DFT results

Crystal, Space group, Theory, Remark, net spin moment [μ_B/atom]
intermetallic Sm₁₁Ni₄In₉, "Cmmm, No. 65", r²SCAN, 4f moments left out, 0.00
Pd₂AuTe₆ (palladium gold telluride), "P3̄1m, No. 162", rev-vdW-DF2, -, 0.00